Calculated properties

Q: What does r2SCAN+D3(BJ) give for OsO2Cl2 in I4/mmm, tetragonal?
A: The volume is 19.2 Å³ per atom.